DFT results

At the r2SCAN level, BaSrZrTiO6 (F-43m) (remark: doubtful: the cell and its end members may not have kept one structure) shows an E_mix (ref. Ba₂ZrTiO₆ and Sr₂ZrTiO₆, both Fm3̄m) of 4.921 meV/atom.